Calculated properties

r2SCAN+D3(BJ)-ATM+SOC run on LaZn2GaGe [P4/nmm], neutral Ge vacancy, 40-atom cell, μi = μi(pure element) finished: defect formation enthalpy ΔHf = 1.79 eV
HSE06 run on MnCo2InN [P2/m], substitutional Bi on the In site, 1/6 substitution (remark: not the ground state) finished: largest single-site spin moment (m_max) = 3.486 μ_B
r2SCAN run on Zn3Mo2O9 [P2_1/m], substitutional Re on the Zn site (site 3 of 3), 1/6 substitution finished: total spin magnetic moment of the cell = 1 μ_B
PBEsol run on Ca4Pd2N [I4/mmm], (100) surface, 9.3 Å film finished: γ_surf = 0.65 J/m²
PET-OMat-S (machine-learned potential) run on CoAgCu4 [P4mm] finished: GH = 45.43 GPa, modulus of elasticity (Hill average) = 122.6 GPa, c11 = 213.2 GPa, c12 = 82.47 GPa, c13 = 119.6 GPa, c33 = 155.8 GPa
SOGGA11 run on Ba6Se4S [C2/m] finished: ΔHf = -1.77 eV atom⁻¹
HSE06 run on PuRh3 [Pm-3m], (111) face, 4.5 Å thick film (remark: doubtful: it includes the strain energy of another functional's geometry) finished: γ_surf = 1.38 J/m²
rev-vdW-DF2 run on SnGe4Te5 [Cm], (010) face, 8.4 Å thick film finished: electron affinity = 4.04 eV
GAM run on Fe3Co2Pt3Ni4 [Pmm2], Pd substituting for Ni (next to 4 Fe, 2 Ni and 6 Pt), 1 in 16 finished: density of states N(E) averaged over approximately EF ± 0.4 eV = 0.779 states/eV per atom, spin polarisation of the electronic states near the Fermi level = -61.61 %, total spin magnetic moment of the cell = 67.04 μ_B, largest single-site spin moment (m_max) = 3.233 μ_B
optB86b-vdW run on Mg9InSn2 [P4/mmm], neutral H in an interstitial position, 24-atom cell, μi = μi(pure element) (remark: doubtful: it includes the strain energy of another functional's geometry) finished: defect formation enthalpy ΔHf = 0.09 eV
r2SCAN+D3(BJ) run on Ru5Rh [R32], (10-10) face, 8.1 Å thick film finished: density of states N(E) averaged over approximately EF ± 0.2 eV = 1.403 states/eV per atom
r2SCAN run on BaMo2F8 [Immm], (010) face, 12.5 Å thick film (remark: not the ground state) finished: γ_surf = 0.13 J/m²
PBEsol run on Sr2NiGe2 [C2/m], (010) face, 6.4 Å thick film finished: γ_surf = 0.97 J/m²
DD-r2SCANH run on BeP2 [C2/c], substitutional Sb on the P site (site 2 of 5), dopant: Sb, 3.12% finished: theoretical largest spacing between adjacent energy levels near the Fermi level = 1.577 eV, theoretical HOMO-LUMO energy gap ΔEHL = 1.577 eV
HISS run on Pd2P [Cmc2_1], substitutional Te on the P site (9-fold site), dopant: Te, 25% finished: density of states N(E) averaged over approximately EF ± 0.4 eV = 0.233 states/eV per atom
WC run on Zr2GaC [R-3m], substitutional Cd on the Ga site, dopant: Cd, 25% finished: density of states N(E) averaged over approximately EF ± 0.4 eV = 0.441 states/eV per atom